Simulation summary

Q: What does r2SCAN+rVV10//rev-vdW-DF2 give for H2 adsorbed on Ru(0001) precovered with 1.9 dmpd per nm² (1.59 nm² cell, dmpd: 2,4-dimethylpentadienyl) (remark: the same calculation in rev-vdW-DF2 missed its lab check on clean surfaces; an adsorbed state may be short-lived; it may split as it lands; the clean surface's cell may differ in width)?
A: The adsorption energy difference from the bare surface (positive if weaker) is 0.36 eV.

Task: estimate the r2SCAN+rVV10//rev-vdW-DF2 result for H2 on O-precovered Mo(321) (10.8 O/nm²) (slab cell with a surface area of 1.11 nm²) (remark: the same calculation in rev-vdW-DF2 missed its lab check on clean surfaces; it may split as it lands; it binds differently on the clean surface).
Answer: adsorption energy difference from the bare surface (positive if weaker) 0.21 eV

Task: estimate the rev-vdW-DF2 result for NH3(ad) on an Ir(111) slab preloaded with 1.2 C5H4Et groups per nm² (slab cell with a surface area of 1.61 nm²) (remark: this method missed its lab check on clean surfaces; the clean surface's cell may differ in width).
Answer: adsorption energy difference from the bare surface (positive if weaker) 0.27 eV